First-principles data

According to DFT (PBEsol), a (100)-oriented surface of AgCuIn4 intermetallic (space group I422) (t_film = 10.1 Å) has a surface energy σ of 0.72 J m-2.
At the PW91 level, the (110) surface of AgCd (space group Pm-3m) (9.4 Å film) (remark: doubtful: it includes the strain energy of another functional's geometry) shows a surface energy σ of 0.72 J m-2.
According to DFT-LDA, a (10-10)-oriented surface of PdNi intermetallic (space group P-3m1) (t_film = 9.2 Å) (remark: doubtful: it includes the strain energy of another functional's geometry) has a surface energy σ of 2.00 J m-2.
At the optB88-vdW level, the (100) surface of Te (space group Cmmm) (4.5 Å film) shows a surface energy σ of 0.54 J m-2.
According to r2SCAN+rVV10, a (11-20)-oriented surface of TiMoN2 (titanium molybdenum nitride) (space group P-6m2) (t_film = 4.3 Å) (remark: doubtful: it includes the strain energy of another functional's geometry) has a surface energy σ of 3.20 J m-2.
According to r2SCAN+SOC, the (100) surface of ZrTiSi2 (space group Pmn21) (3.7 Å film) (remark: doubtful: it includes the strain energy of another functional's geometry) has a surface energy σ of 1.97 J m-2.
At the DFT (PBEsol) level, the (100) ordered W0.5Mo0.5Si2 surface (space group C2/m) (t_film = 3.9 Å) (remark: doubtful: it includes the strain energy of another functional's geometry) shows a surface energy σ of 2.62 J m-2.
According to DFT (PBEsol), the (010) Ta3CN2 surface (space group Ama2) (t_film = 9.1 Å) (remark: doubtful: it includes the strain energy of another functional's geometry) has a surface energy σ of 3.85 J m-2.
According to DFT (PBE), a (100)-oriented surface of VCoSi (vanadium cobalt silicide) (space group Pnma) (t_film = 6.0 Å) has a surface energy σ of 3.06 J m-2.
At the r2SCAN meta-GGA level, a (10-10)-oriented surface of PtCu5 intermetallic (space group P-3m1) (t_film = 4.5 Å) (remark: doubtful: it includes the strain energy of another functional's geometry) shows a surface energy σ of 1.75 J m-2.
According to DFT (PBE), the (100) surface of LaIrSi3 (space group I4mm) (8.6 Å film) has a surface energy σ of 1.22 J m-2.
At the DFT (PBE) level, a (110)-oriented surface of trisodium bismuthide (Na3Bi) (space group Fm-3m) (t_film = 16.1 Å) (remark: doubtful: it includes the strain energy of another functional's geometry) shows a surface energy σ of 0.32 J m-2.
According to DFT (PBE), the (11-20) surface of HfTiN2 (space group P-6m2) (6.1 Å film) has a surface energy σ of 2.48 J m-2.
At the MEAM (force field) level, the (111) L12 TiPt3 surface (space group Pm-3m) (t_film = 11.3 Å) shows a surface energy σ of 2.22 J m-2.
At the DFT (PBE) level, the (010) ordered Ta0.5Nb0.5As0.5P0.5 surface (space group Imm2) (t_film = 5.1 Å) (remark: doubtful: it includes the strain energy of another functional's geometry) shows a surface energy σ of 2.53 J m-2.
At the PET-OMat-S (machine-learned potential) level, a (11-20)-oriented surface of NbMoN2 (niobium molybdenum nitride) (space group P-6m2) (t_film = 7.3 Å) shows a surface energy σ of 1.49 J m-2.